crystal & system & theory & minimum bond length from adsorbed-species oxygen to surface rhodium [Å] \\
\hline
atomic O adsorbed on Rh(111) precovered with 11.9 F per nm² & 1.01 nm² cell & rev-vdW-DF2 & 1.95 \\